Calculated properties

r2SCAN run on O6 S1 Sr1 Zr1 in #149 finished: electron effective mass = 0.62 mₑ
BEEF-vdW run on Ag1 Cd1 in #166 finished: electronic DOS in a window of about ±0.2 eV centered on the Fermi energy = 0.295 states/eV per atom
PBEsol run on Li4AuBr5 in R3m finished: hole effective mass (harmonic mean over directions) = 0.863 mₑ
HLE16 run on Mg2 S1 Se2 Zn1 in #44 finished: theoretical band gap = 3.6 eV